{"compound": "cubic trivanadium silicide(110) surface", "method": "r2SCAN", "surface energy [J/m2]": 2.65}